DFT results

r2SCAN+D3(BJ) predicts that a sheet of BiSbSeTe2 (P2/m) (1 layer) has a cleavage energy of 0.31 J/m².

PBEsol predicts that a neutral O vacancy (4-fold site) in LaBi2FeO6 (R3) (30-atom cell) has a mean outward shift of the defect site's first shell of neighbours of -0.036 Å and a largest shift of a host atom of 0.763 Å.

HSE06 gives a sheet of BiSb3Se2Te4 (Cm) (2 layers) (remark: doubtful) an electron affinity of 4.27 eV.

PBEsol predicts that hexagonal NaSnN(112̄0) (P6₃mc) (8.3 Å thick film) has a mean distance to the nearest neighbour of 2.188 Å, a distance between the film's outermost nuclei of 7.786 Å and a shortest distance between two atoms of 2.009 Å.

revPBE+D3(BJ) gives orthorhombic ordered In₀.₅Ga₀.₅P₀.₇₅As₀.₂₅ (Amm2) (remark: doubtful: it includes the strain energy of another functional's geometry) an energy of mixing from In4P3As and Ga4P3As in the Amm2 structure of 19.14 meV/atom.

PBEsol gives hexagonal Mg₄AsBr₃Cl₂ (P6̄2m) an elastic constant C44 of 15.79 GPa, a highest zone-centre vibration of the computed cell of 305.6 cm⁻¹, an energy of mixing from Mg4AsCl5 and Mg4AsBr5 in the P-62m structure of -5.221 meV/atom, a Poisson's ratio (Hill average) of 0.349, a longitudinal speed of sound in a polycrystal of 3.913 km/s and a transverse speed of sound in a polycrystal of 1.887 km/s.

rVV10 predicts that a 2D sheet of rhombohedral GeBi₂Te₄ (R3̄m) (layer count 1) has an ionization potential of 5.37 eV.

PBEsol gives the (100) surface of SrPd2As2 (I4/mmm) (6.5 Å film) a surface energy of 0.92 J/m².

rev-vdW-DF2 predicts that monoclinic ordered Cd₀.₂₅Mg₀.₇₅Te (Pm) has a mean electron effective mass of 0.15 electron masses.

PBEsol predicts that C49 hafnium disilicide(1 0 0) (3.7 Å thick film) has a surface energy of 2.16 J/m².

PBEsol predicts that the (11-20) surface of CdHgZnSe3 (P3m1) (6.3 Å film) has a surface energy of 0.30 J/m².

PBE gives tetragonal La₄BiSb (I4mm) (remark: without LO-TO splitting) a highest zone-center phonon frequency of 124 cm⁻¹.

LDA predicts that monoclinic ordered Ga₁.₅Al₁.₅NP₂ (Cm) (remark: doubtful) has a shear modulus (Hill average) of 51.76 GPa, a Young's modulus (Hill average) of 133.2 GPa, a Poisson's ratio (Hill average) of 0.287 and a Vickers hardness (empirical estimate) of 7.816 GPa.

WC gives rhombohedral AgSnTeSe(112̄0) (R3m) (8.4 Å thick film) (remark: doubtful: it includes the strain energy of another functional's geometry) a surface energy of 0.50 J/m².

PBE predicts that hexagonal HfMoN₂(112̄0) (P6̄m2) (8.9 Å thick film) has a work function of 4.01 eV.

PBEsol gives MgZnSSe (I212121) a mean distance from Mg to its 4 nearest neighbours of 2.503 Å.